* CoO in P4₂/mmc: WC density of states within about 0.2 eV of the Fermi level 1.088 states/eV per atom, mean Fermi velocity 1.646 10⁵ m/s, spin polarisation near the Fermi level -63.54 %, largest spin moment on one atom 0.376 μB [expt.: CoO (NaCl type): ordered moment = 3.8 μB (for Co, low temperature, type 2 structure, moment 11.5 deg from [001], neutron diffraction)]
* CaGe₂HfMg in Cmmm, under biaxial strain of +2% in the (001) plane, other dimensions fixed: DFT (PBE) density of states within about 0.2 eV of the Fermi level 0.318 states/eV per atom, energy relative to the unstrained cell 8.519 meV/atom, mean in-plane stress, positive in tension 3.066 GPa
* Se₃Te in P4/mmm, uniaxial [001] strain of -0.8%: DFT-LDA (remark: doubtful) density of states within about 0.2 eV of the Fermi level 0.485 states/eV per atom
* AlCuIr in Pmmm: DFT-LDA density of states within about 0.2 eV of the Fermi level 0.360 states/eV per atom, mean Fermi velocity 7.962 10⁵ m/s
* SbSe₄V, nanosheet: RPBE density of states within about 0.2 eV of the Fermi level 0.654 states/eV per atom, spin polarisation near the Fermi level 39.99 %, largest spin moment on one atom 1.138 μB
* B₂CrZr₂ in P4/mbm, spin-polarized, FM: DFT (PBE) density of states within about 0.2 eV of the Fermi level 0.733 states/eV per atom, spin polarisation near the Fermi level -47.34 %, largest spin moment on one atom 0.975 μB
* N₄Nb₃Ta in P3m1: r2SCAN meta-GGA density of states within about 0.2 eV of the Fermi level 0.516 states/eV per atom
* TiW in Pm-3m, -0.5% biaxial strain in the (001) plane: PW91 density of states within about 0.2 eV of the Fermi level 1.690 states/eV per atom, mean Fermi velocity 4.403 10⁵ m/s, energy relative to the unstrained cell 0.313 meV/atom, mean in-plane stress, positive in tension -0.808 GPa
* C₂Co₆MgTi in P4/mmm: r2SCAN meta-GGA (remark: doubtful: the average over energy may be far from the value at the Fermi level itself, and can even change the other way) density of states within about 0.2 eV of the Fermi level 0.434 states/eV per atom
* cubic perovskite CaNbO₃ in Pm-3m: DFT (PBEsol) density of states within about 0.2 eV of the Fermi level 0.233 states/eV per atom
* trigonal BaSi₂ in P-3m1: rSCAN density of states within about 0.2 eV of the Fermi level 0.299 states/eV per atom, mean Fermi velocity 5.738 10⁵ m/s
* RhPtCu6 in P-6m2: DFT-LDA density of states within about 0.2 eV of the Fermi level 0.573 states/eV per atom
* MoNbS₄ in P-6m2: PBE+D3(BJ) density of states within about 0.2 eV of the Fermi level 0.430 states/eV per atom
* AgAl₂Mg in P-6m2, pressure: 6 GPa: DFT-LDA density of states within about 0.2 eV of the Fermi level 0.437 states/eV per atom, mean Fermi velocity 9.670 10⁵ m/s
* CdZn₃ in Pmm2, uniaxial [010] strain of -1.6%: DFT (PBEsol) (remark: doubtful: it relaxed to a cell whose proportions differ from the given one's by over 8%) density of states within about 0.2 eV of the Fermi level 0.244 states/eV per atom, mean Fermi velocity 9.792 10⁵ m/s, energy relative to the unstrained cell 0.745 meV/atom, uniaxial stress, positive in tension -1.111 GPa
* MoW in Ama2: optB88-vdW density of states within about 0.2 eV of the Fermi level 0.505 states/eV per atom
* BiFe₂O₆Ru in R3: WC density of states within about 0.2 eV of the Fermi level 0.508 states/eV per atom, spin polarisation near the Fermi level -87.45 %, largest spin moment on one atom 3.379 μB
* MnFeGe in P63/mmc, +0.5% biaxial strain in the (0001) plane: DFT-LDA density of states within about 0.2 eV of the Fermi level 0.797 states/eV per atom, spin polarisation near the Fermi level 4.12 %, largest spin moment on one atom 2.024 μB, energy relative to the unstrained cell 0.911 meV/atom, mean in-plane stress, positive in tension 2.717 GPa
* GeMo₂Si₅V in Cm: revTPSS density of states within about 0.2 eV of the Fermi level 0.340 states/eV per atom
* CoB in Pnma, at 5 GPa: r2SCAN meta-GGA (remark: doubtful) density of states within about 0.2 eV of the Fermi level 0.170 states/eV per atom
* Ti in P6/mmm, -0.8% biaxial strain in the (11-20) plane: DFT (PBE) density of states within about 0.2 eV of the Fermi level 0.989 states/eV per atom, energy relative to the unstrained cell 1.507 meV/atom, mean in-plane stress, positive in tension -1.835 GPa
* MgInGe in F-43m: DFT (PBEsol) density of states within about 0.2 eV of the Fermi level 0.602 states/eV per atom, mean Fermi velocity 8.152 10⁵ m/s, elastic constant C11 48.27 GPa, elastic constant C12 46.45 GPa, elastic constant C44 -15.19 GPa, Drude plasma energy (mean over directions) 6.986 eV
* FePdPt2 in P4/mmm: DFT (PBEsol) (remark: not the ground state) density of states within about 0.2 eV of the Fermi level 1.139 states/eV per atom, mean Fermi velocity 2.821 10⁵ m/s, spin polarisation near the Fermi level -42.22 %, largest spin moment on one atom 3.193 μB
* HfPt₂Se₆ in P-3m1: r²SCAN+rVV10 density of states within about 0.2 eV of the Fermi level 0.089 states/eV per atom
* VO2 in I41/amd: r2SCAN meta-GGA density of states within about 0.2 eV of the Fermi level 0.406 states/eV per atom, spin polarisation near the Fermi level 100 %, largest spin moment on one atom 1.128 μB
* MgAg2 in C2/c: DFT (PBE) density of states within about 0.2 eV of the Fermi level 0.271 states/eV per atom, energy relative to the C2/m structure -49.98 meV/atom
* SnTe₄Zr, nanosheet, uniaxially strained by +2.4% along a shortest lattice vector, transverse dimensions unchanged: DFT (PBE) density of states within about 0.2 eV of the Fermi level 0.323 states/eV per atom, energy relative to the unstrained cell 3.833 meV/atom, uniaxial stress, positive in tension 1.004 N/m
* face-centered cubic Au: r2SCAN meta-GGA density of states within about 0.2 eV of the Fermi level 0.271 states/eV per atom, mean Fermi velocity 14.22 10⁵ m/s, shear modulus (Hill average) 18.77 GPa, Young's modulus (Hill average) 54.12 GPa, elastic constant C11 170.0 GPa, elastic constant C12 147.7 GPa [expt.: shear modulus = 27.6 GPa (polycrystal, wire, torsional vibration), Young's modulus = 81 GPa (fcc), C11 = 186 GPa (fcc, single crystal, 298 K), C12 = 161 GPa (single crystal, 298 K)]
* RhRu₃ in P-6m2, biaxial ε∥ = -1.5%, (0001) plane: r2SCAN meta-GGA density of states within about 0.2 eV of the Fermi level 0.816 states/eV per atom, mean Fermi velocity 5.701 10⁵ m/s, energy relative to the unstrained cell 12.40 meV/atom, mean in-plane stress, positive in tension -10.58 GPa
* CuSe₃ in P4/mmm: DFT (PBEsol) (remark: doubtful) density of states within about 0.2 eV of the Fermi level 0.359 states/eV per atom
* C₃Ge₂Si₅ in R3m: DFT (PBEsol) density of states within about 0.2 eV of the Fermi level 0.192 states/eV per atom
* CHfMo₄N₄ in Imm2: optB88-vdW density of states within about 0.2 eV of the Fermi level 0.504 states/eV per atom